{"formula": "2H-MoTe2", "sg": "P63/mmc", "case": "Sr on Mo's site", "xc": "DD-RSH-CAM", "remark": "this charge state isn't settled", "nearest-neighbour Sr–Te distance, charge state -2 [Å]": 3.00, "Δr(Sr) from the lattice site, q = -2 [Å]": 0.05, "nearest-neighbour Sr–Te distance, charge state -3 [Å]": 2.99, "Δr(Sr) from the lattice site, q = -3 [Å]": 0.01}
{"formula": "BiSbTe3", "sg": "#10", "case": "Sr dopant on a Sb site, an ordered alloy", "xc": "HSE06", "nearest-neighbour Sr–Te distance, charge state -1 [Å]": 3.25, "Δr(Sr) from the lattice site, q = -1 [Å]": 0.03}